Calculated properties

Within r2SCAN+U, Ca4NiO6 (No. 167) is found to have a C11 of 211 GPa, a C12 of 81.5 GPa, a C13 of 69.2 GPa, a C33 of 267 GPa, a C44 of 72.2 GPa and a C14 of 7.7 GPa.